decomposition of HCOOH* to COOH* + H* over Ru(10-15) in the presence of coadsorbed cyclopentadienyl (Cp) at 1.8 nm⁻², 1.69 nm² surface supercell
functional: harmonic transition-state theory on r2SCAN+rVV10//rev-vdW-DF2
remark: the same calculation in rev-vdW-DF2 missed its lab check on clean surfaces' barriers; any barrier to entering the layer is left out; no saddle, as the path falls straight to the products
log10 of the reactive sticking coefficient at 300 °C, neglecting site blocking by the layer: 0.0